DFT results

BaMnO2I (Cmcm, no. 63) was studied in r2SCAN+U+rVV10, where its CBM effective mass equals 2.60 mₑ.
K2PbP4O12 (I-4, no. 82) was studied in DFT (r2SCAN), where its CBM effective mass equals 3.00 mₑ.
SnP2O6 (P21/c, no. 14) was studied in r2SCAN+rVV10, where its CBM effective mass equals 1.70 mₑ.
Within DFT (r2SCAN), Cu2FeInS4 (I-42m) is found to have a CBM effective mass of 2.80 mₑ.
Within DFT (r2SCAN), NaEuMnH6 (F-43m, no. 216) is found to have a CBM effective mass of 1.50 mₑ.
Within r2SCAN+rVV10, Cs2Ag2PaTe4 (C222, no. 21) is found to have a CBM effective mass of 33.00 mₑ.
Within r2SCAN+rVV10, RbAuPSe2S (C2/m) is found to have a CBM effective mass of 0.37 mₑ.
CsAgP2O6 (P21/c, no. 14) was studied in DFT (r2SCAN), where its CBM effective mass equals 0.54 mₑ.
Within r2SCAN+rVV10, Ba2BiBr (R-3m, no. 166) is found to have a CBM effective mass of 0.41 mₑ.
AlCrS3 (Cmc21, no. 36) was studied in r2SCAN+rVV10, where its CBM effective mass equals 1.20 mₑ.
Within r2SCAN+U+rVV10, Pb2MnBr6 (C2/m, no. 12) is found to have a CBM effective mass of 0.68 mₑ.
MnBr3 (P-1, no. 2) was studied in r2SCAN+U+rVV10, where its CBM effective mass equals 2.70 mₑ.
C14H13N3OS (P-1, no. 2) was studied in r2SCAN+rVV10, where its CBM effective mass equals 3.30 mₑ.
Mn(SeO3)2 (P21/c, no. 14) was studied in r2SCAN+U, where its CBM effective mass equals 1.40 mₑ.
Within r2SCAN+U, BeMnSi2O6 (C2/c, no. 15) is found to have a CBM effective mass of 0.53 mₑ.
Within r2SCAN+rVV10, K2TlI3 (Immm, no. 71) is found to have a CBM effective mass of 0.49 mₑ.